{"compound": "PbTe3", "space_group": "P4/nmm", "system": "Bi substituting for Pb, 1 in 8", "method": "HSE06 hybrid DFT", "ΔE_sub [eV]": 0.10}
{"compound": "Al1 As5 B2 Ga2", "space_group": "R3m, rhombohedral", "system": "cadmium on the gallium site (site 2 of 2), 1 in 6", "method": "PET-OMat-S (machine-learned potential)", "ΔE_sub [eV]": 1.18}
{"compound": "ditantalum silicide", "space_group": "Pnma, orthorhombic", "system": "titanium on the tantalum site (10-fold site), 1 in 16", "method": "DFT (PBEsol)", "ΔE_sub [eV]": -0.46}
{"compound": "S8 Sn2 Ti1 Zr1", "space_group": "P2/m, monoclinic", "system": "arsenic on the sulfur site (next to 2 Sn and 1 Zr), 1 in 16", "method": "r2SCAN+SOC", "remark": "doubtful: it includes the strain energy of another functional's geometry", "ΔE_sub [eV]": 2.23}
{"compound": "C6 Ta3 Ti2 V1", "space_group": "P-1, triclinic", "system": "tin on the tantalum site (site 2 of 2), 1 in 6", "method": "HSE06 hybrid DFT", "ΔE_sub [eV]": 6.67}
{"compound": "Ge1 Mg3 P4 Rb2", "space_group": "C222, orthorhombic", "system": "silicon on the phosphorus site, 1 in 16", "method": "r2SCAN meta-GGA", "ΔE_sub [eV]": 2.46}
{"compound": "Zn2InAl3O8", "space_group": "P1", "system": "Ti substituting for Al (site 3 of 3), 1 in 6", "method": "r2SCAN meta-GGA", "remark": "doubtful: it includes the strain energy of another functional's geometry", "ΔE_sub [eV]": 1.69}
{"compound": "C1 Mo1 N4 Nb4", "space_group": "P3m1, trigonal", "system": "hafnium on the niobium site (site 2 of 4), 1 in 16", "method": "PET-MAD-S 1.6 (machine-learned potential)", "ΔE_sub [eV]": -0.75}
{"compound": "Al5 Ba5 Si1", "space_group": "P-6m2, hexagonal", "system": "lanthanum on the barium site (5-fold site), 1 in 15", "method": "SevenNet-0 (machine-learned potential)", "ΔE_sub [eV]": -0.19}
{"compound": "Sr3Pt", "space_group": "P312", "system": "La substituting for Sr, 1 in 18", "method": "r2SCAN meta-GGA", "ΔE_sub [eV]": 0.05}
{"compound": "BaCd2", "space_group": "Imma", "system": "Rb substituting for Ba, 1 in 8", "method": "PET-OMat-S (machine-learned potential)", "ΔE_sub [eV]": 0.92}
{"compound": "dihafnium silicide", "space_group": "I4/mcm, tetragonal", "system": "lutetium on the hafnium site, 1 in 16", "method": "DFT (PBEsol)", "ΔE_sub [eV]": 0.68}
{"compound": "Fe1 In2 Ti6", "space_group": "P-62m, hexagonal", "system": "tungsten on the titanium site (13-fold site), 1 in 18", "method": "DFT (PBEsol)", "ΔE_sub [eV]": 1.06}
{"compound": "SrWO4", "space_group": "C2/c", "system": "Ca substituting for Sr, 1 in 4", "method": "SCAN+rVV10", "remark": "doubtful: it includes the strain energy of another functional's geometry", "ΔE_sub [eV]": 0.18}
{"compound": "silver zinc tin sulfide", "space_group": "I-42m, tetragonal", "system": "tungsten on the tin site, 1 in 4", "method": "PET-OMat-S (machine-learned potential)", "ΔE_sub [eV]": 1.06}
{"compound": "Au1 K2 P1", "space_group": "Cmcm, orthorhombic", "system": "lead on the gold site, 1 in 8", "method": "MS1", "remark": "doubtful: it includes the strain energy of another functional's geometry", "ΔE_sub [eV]": 1.76}
{"compound": "chrome carbide", "space_group": "Cmcm, orthorhombic", "system": "copper on the chromium site (site 1 of 2), 1 in 18", "method": "r2SCAN+rVV10", "ΔE_sub [eV]": 1.89}
{"compound": "silicon ditelluride", "system": "antimony on the silicon site in a sheet, 1 in 8", "method": "r2SCAN meta-GGA", "remark": "doubtful", "ΔE_sub [eV]": 0.97}
{"compound": "ε-vanadyl phosphate", "space_group": "Cc, monoclinic", "system": "germanium on the phosphorus site, 1 in 4", "method": "DFT (PBEsol)", "ΔE_sub [eV]": 4.64}
{"compound": "Cu1 Pt2", "space_group": "P3m1, trigonal", "system": "palladium on the platinum site (site 1 of 4), 1 in 24", "method": "r2SCAN meta-GGA", "ΔE_sub [eV]": 0.03}
{"compound": "MgNiIn5", "space_group": "P4/mmm", "system": "Ag substituting for Mg, 1 in 4", "method": "r2SCAN meta-GGA", "ΔE_sub [eV]": 0.53}
{"compound": "Br1 Cl5 Cs2 Os1", "space_group": "I4mm, tetragonal", "system": "iodine on the bromine site, 1 in 4", "method": "r2SCAN+D3(BJ)-ATM", "ΔE_sub [eV]": 0.46}
{"compound": "Al2 As1 In2 Sb3", "space_group": "Cm, monoclinic", "system": "tellurium on the arsenic site (next to 3 Al and 1 In), 1 in 6", "method": "DFT (PBEsol)", "remark": "doubtful", "ΔE_sub [eV]": 0.23}
{"compound": "barium yttrium oxide", "space_group": "Cmcm, orthorhombic", "system": "lanthanum on the barium site, 1 in 4", "method": "WC", "remark": "doubtful: it includes the strain energy of another functional's geometry", "ΔE_sub [eV]": -0.39}